First-principles data

Q: What does DFT-PBEsol give for the (11-20) facet of F6PbPd (#166) (3.7 Å slab)?
A: The E_vac − E_VBM is 7.90 eV.

Task: estimate the r²SCAN+D3(BJ)-ATM result for the (11-20) facet of BiO3Sr (#148) (6.1 Å slab).
Answer: E_vac − E_VBM 5.50 eV

Q: What does HISS+SOC give for the (100) facet of B2Ba2O6Sr (#12) (8.5 Å slab)?
A: The E_vac − E_VBM is 5.52 eV.

Task: estimate the HSE12s result for the (100) surface of TlSbF6 (C2/m) (11.4 Å film).
Answer: E_vac − E_VBM 9.05 eV